DFT results

| compound | case | method | remark | reaction energy of the ligand's uptake [eV] |
|---|---|---|---|---|
| NiF2(110) | reaction Ni(acac)* + F* + Sn(acac)2(g) → Ni(acac)2* + SnF(acac)(g) at a top Ni atom (originally bonded to 5 F), periodic surface cell, 1.20 nm² in area | r²SCAN+rVV10 | not checked against measurements; crowded by its periodic images | 0.09 |